## Eu2H3Br in P-3m1, no. 164
r2SCAN meta-GGA results
remark: the magnetic order is undecided
magnetic moment: 2.33 μ_B/atom

## InSbO4 in P-421m, no. 113
optB86b-vdW results
density: 6.66 g cm⁻³
decomposition energy (negative if stable): 13 meV/atom
experiment: InSbO4 (tetragonal, P42/mnm): density = 6.89 g/cm³ (calculated from lattice parameters)

## MgMoO3 in P-1, no. 2
r2SCAN meta-GGA results
density: 5.28 g cm⁻³
decomposition energy (negative if stable): 46 meV/atom
E_coh per atom: 5.58 eV per atom

## Si co-doped with Ga (10^19.6 cm⁻³) and C (10^19.2 cm⁻³) and grown at 850 °C
VASP (PBEsol with hybrid band edges) results
base-10 logarithm of the hole concentration per cm³: 19.60
acceptor level above the valence band maximum: 0.0431 eV
thermodynamic supersaturation: 1.17 eV

## BaNiSn3 in I4mm, no. 107, compare: mixture
RPBE results
V_0 (RPBE): 27.10 A^3/atom
ΔE_f (RPBE): -0.433 eV per atom

## Au(100)/MgO/NiO/MgO stack at +2% strain
VASP (PBE+U) results
φ: 3.53 eV
energy of ordering: 52.1 meV
interfacial work of separation: 0.411 J/m2

## Li3MgTaO5 in P-1, no. 2
r2SCAN meta-GGA results
formation energy from the elements: -2.74 eV per atom

## BaIr2Sn2(001) slab in I4/mmm, no. 139, differently terminated
GGA-PBE results
surface energy γ: 0.67 J/m2

## BaIrGa in P4/nmm
r2SCAN+rVV10 results
formation energy from the elements: -0.53 eV per atom

## La2Ti2O7 in Fd-3m
DFT-LDA results
density: 5.94 g cm⁻³
experiment: La2Ti2O7 (monoclinic layered perovskite, P21): density = 5.78 g/cm³ (theoretical density from unit cell)

## V_O3 (threefold site) adjacent to La in HfO2 with Δμ(O) = −4.4 eV
VASP (HSE06 single points, Freysoldt) results
thermal ionization energy of the first trapped electron: 1.97 eV
relaxation energy of the first added electron: 1.05 eV
E_b: 1.15 eV

## Cs2TeSe3 in Pnma
r2SCAN+rVV10 results
density: 3.86 g cm⁻³
decomposition energy (negative if stable): 67 meV/atom
E_coh per atom: 2.84 eV per atom